{"compound": "monoclinic (P21/c) ZrO2 with Nb on 12.5% of the cation sites and N on 6.25% of the anion sites", "system": "stress-free, one quasi-random Zr28Nb4O60N4 cell", "method": "r2SCAN", "remark": "not checked against measurements", "shortest axis of the pseudocubic unit cell [Å]": 5.132, "middle pseudocubic lattice parameter [Å]": 5.198, "length of the longest pseudocubic cell edge [Å]": 5.325}
{"compound": "clean Si-Co-Si trilayer-terminated CoSi2(111)", "system": "C atom (bonded to H and C, and to Si and Co of the surface; one of 2 alike) of intact adsorbed C2H2, surface concentration Γ = 0.91 nm⁻²", "method": "RPBE ΔSCF on r2SCAN+rVV10 geometries", "remark": "its lab check passed, but had no case like this", "C 1s XPS peak position on a Fermi-referenced binding-energy scale calibrated with one measured line [eV]": 283.39}